Simulation summary

r2SCAN+rVV10 predicts that AuSb(20-21) surface [No. 194] has a surface energy of 0.60 J/m2.
DFT-r2SCAN predicts that Cu2CdSnSeS3(100) surface [No. 8] (remark: may be polar) has a surface energy of 0.48 J/m2.
DFT-r2SCAN predicts that HfIrCu(011) surface [No. 63] has a surface energy of 1.98 J/m2.
DFT-r2SCAN predicts that the (101) surface of NbNiB2 [Pnma] (no spin) has a surface energy of 3.08 J/m2.
DFT-r2SCAN predicts that Ac2InTe(111) surface [No. 63] has a surface energy of 0.60 J/m2.
DFT-r2SCAN gives HfZrC(101) surface [No. 12] a surface energy of 1.88 J/m2.
r2SCAN+rVV10 gives In2AlN3(102) surface [No. 119] (remark: may be polar) a surface energy of 2.43 J/m2.
optB86b-vdW gives TiTe3(001) surface [No. 11] a surface energy of 0.24 J/m2.
DFT-r2SCAN gives Zr3BiN(131) surface [No. 63] a surface energy of 1.19 J/m2.
r2SCAN+rVV10 predicts that AgMg2InTe4(101) surface [No. 121] has a surface energy of 0.49 J/m2.
DFT-PBEsol predicts that the (331) surface of Co2ZnSi [Fm-3m] (no spin) has a surface energy of 2.17 J/m2.
DFT-r2SCAN predicts that Pd4Au(015) surface [No. 71] has a surface energy of 1.42 J/m2.
DFT-r2SCAN predicts that Sc3SnN2(0001) surface [No. 194] has a surface energy of 1.98 J/m2.
DFT-r2SCAN predicts that Pb2ZrTiO6(001) surface [No. 107] (remark: may be polar) has a surface energy of 1.49 J/m2.
DFT-r2SCAN gives CaGdPt4(331) surface [No. 216] a surface energy of 1.51 J/m2.
DFT-r2SCAN predicts that rhombohedral perovskite LaGaO3(12-32) surface has a surface energy of 1.24 J/m2.
DFT-r2SCAN predicts that the (0001) surface of WC-type HfS [P-6m2] has a surface energy of 1.77 J/m2.
DFT-r2SCAN predicts that the (011) surface of Er5Sc2Pd2Sn2 [Imm2] has a surface energy of 0.94 J/m2.
DFT-r2SCAN gives IrGe(011) surface [No. 62] a surface energy of 1.43 J/m2.
DFT-r2SCAN predicts that Sc2CuGa3(110) surface [No. 25] has a surface energy of 1.29 J/m2.
DFT-r2SCAN gives the (40-1) surface of Pd7Au5 [C2/m] a surface energy of 1.39 J/m2.
r2SCAN+rVV10 gives NaCuHf2Se5(041) surface [No. 63] a surface energy of 0.39 J/m2.
r2SCAN+rVV10 predicts that the (11-21) surface of SrRh3Zn2 [P6/mmm] has a surface energy of 1.66 J/m2.
DFT-r2SCAN gives NaBa4Ga2B8O18Br3(110) surface [No. 102] a surface energy of 0.78 J/m2.